DFT results

1. one Ta atom on free-standing pristine monolayer 1H-WSe₂, at 2% biaxial tension, where the adatom comes to rest: r2SCAN+rVV10 q_Bader(Ta) 0.73 e, Hirshfeld moment on Ta 3.00 μB, net spin moment 5 μB, nearest-neighbour Ta–Se distance 2.53 Å, nearest-neighbour Ta–W distance 3.16 Å
2. B₂Zr (P6/mmm), diffusion of interstitial tantalum: r2SCAN meta-GGA net atomic charge of Ta from Bader analysis, lowest-energy state 1.09 e, magnetic moment of Ta in the lowest-energy state 0 μB, defect-induced volume change upon relaxation, lowest-energy state 31.1 Å³, shortest Ta-B distance in the lowest-energy state 2.03 Å
3. clean NiSi(010) (Pnma setting, b the shortest axis), Ta atom (bonded to 4 N) of intact adsorbed Ta(NtBu)(NEt2)3, 0.44 nm⁻² coverage: r2SCAN on r2SCAN+rVV10 geometries (remark: the thin slab distorts; the surface is metastable, as it has a lower form) atoms-in-molecules (AIM) charge on Ta in the ground state 2.29 e, net Bader charge of the core-ionized tantalum atom, core-hole charge included 1.95 e, adsorbate Bader electron gain in the core-hole state (overstates charge transfer) 0.77
4. clean (101̄0)-oriented GaN surface, Ta atom (bonded to 5 Cl, and to 2 N of the surface) of intact adsorbed TaCl5, 1.01 nm⁻² coverage: r2SCAN on r2SCAN+rVV10 geometries (remark: partly dissociated, with a bond stretched by over 18%) atoms-in-molecules (AIM) charge on Ta in the ground state 2.48 e
5. hydroxylated m-HfO₂(1̄11) with 2.3 terminal OH, 2.3 bridging OH and 2.3 H₂O per nm², Ta atom (in C8H24N4Ta; bonded to 4 N, and to 2 O of the surface) of the adsorbed product of the step O-H* + Ta(NMe2)5 → O-Ta(NMe2)4* + HNMe2, 0.76 nm⁻² coverage: r2SCAN on r2SCAN+rVV10 geometries (remark: the product may have lower forms) atoms-in-molecules (AIM) charge on Ta in the ground state 2.73 e, net Bader charge of the core-ionized tantalum atom, core-hole charge included 2.47 e, adsorbate Bader electron gain in the core-hole state (overstates charge transfer) 0.42
6. MoP (P6̄m2), substitutional tantalum on the molybdenum site: r2SCAN meta-GGA Ta Bader charge 1.38 e, atomic magnetic moment of tantalum 0 μB, V_rel 2.8 Å³, shortest Ta-P interatomic distance 2.48 Å, shortest Ta-Mo interatomic distance 3.20 Å